First-principles data

Crystal & Space group & System & Functional & Remark & Result \\
\hline
half-Heusler ThRhSb & - & (1 1 0) face, 4.7 Å thin film & HSEsol & - & electron affinity 2.91 eV \\
CoPtPdCu & P4mm & Fe substituting for Co, 1 in 8 & r²SCAN+rVV10 & - & density of states within about 0.4 eV of the Fermi level 0.639 states/eV per atom; spin polarisation near the Fermi level -48.66 %; net spin moment of the cell 22.35 μB; largest spin moment on one atom 3.448 μB \\
BaMg$_{4}$In$_{8}$ & C2/m & neutral native Mg interstitial (Mg$_{i}$), 26-atom simulation cell & HSE06 & doubtful & density of states within about 0.4 eV of the Fermi level 0.338 states/eV per atom \\
MgPb2SSe2 & Imm2 & (100) surface, 6.1 Å film & GGA-PBEsol & - & work function 4.20 eV \\